| crystal | case | functional | remark | result |
|---|---|---|---|---|
| gaseous ZnMe(NHtBu) | name: (tert-butylamido)(methyl)zinc | ωB97M-V//ωB97X-D3(BJ) | - | N 2p character of the orbital vacated on vertical ionization 82 %; C 2p character of the orbital vacated on vertical ionization 9 %; rms radius of the hole orbital for vertical ionization 1.5 Å |
| the gas-phase reaction GaMe2(iPr-amd) → GaMe2 + iPr-amd | iPr-amd: N,N'-diisopropylacetamidinato | a collision-limit estimate on PBE0-D3(BJ) | not checked against measurements | log10 of an upper bound on the high-pressure rate constant in s⁻¹ at 200 °C -24.2; log10 of an upper bound on the high-pressure rate constant in s⁻¹ at 300 °C -16.4; log10 of an upper bound on the high-pressure rate constant in s⁻¹ at 400 °C -11.0 |
| H-terminated Si(001)-(2×1) with one subsurface As atom directly below the reaction site | reaction H* + H* → H2(g) (recombinative desorption) at neighbouring atoms of two dimers in one row (Si-H and Si-H), 2.36 nm² supercell | r²SCAN+rVV10 | this method missed its lab check on barriers | activation barrier 1.64 eV; reverse barrier from the adsorbed products 0.35 eV |
| Ru(0001) slab with an ordered (2×2) overlayer of O adatoms in threefold hcp positions (¼ monolayer) | surface Ru atom (bonded to O and 9 Ru, and to C and W of the adsorbate; 1.1 Å below the adsorbate-free surface's top heavy atom; one of 2 alike) beside reacted W(CO)6 (split into C5O5W (on Ru) and CO (on Ru)), coverage 0.99 × 10¹⁴ cm⁻² | r²SCAN+rVV10 | other products may be lower | interatomic distance between bonded Ru and O atoms 2.05 Å; length of the shortest ruthenium–ruthenium bond 2.64 Å; maximum bond distance r_max(Ru–Ru) 2.82 Å; distance from surface Ru to the bonded C atom of the adsorbate 2.33 Å; distance from surface Ru to the bonded W atom of the adsorbate 2.74 Å |